{"formula": "triclinic NpPbLi₂Cl₈", "sg": "P1̄", "xc": "r²SCAN+rVV10", "Js [T]": 0.11}
{"formula": "Tutton's salt Rb₂Fe(SO₄)₂·6H₂O", "xc": "r²SCAN+U", "Js [T]": 0.14}
{"formula": "tetragonal Ni₁₄MnAs", "sg": "P4/mmm", "xc": "r²SCAN", "Js [T]": 0.84, "spin polarization at the Fermi level [%]": -70}
{"formula": "K2Np(PO4)2", "sg": "P-3", "xc": "r²SCAN+U", "Js [T]": 0.16}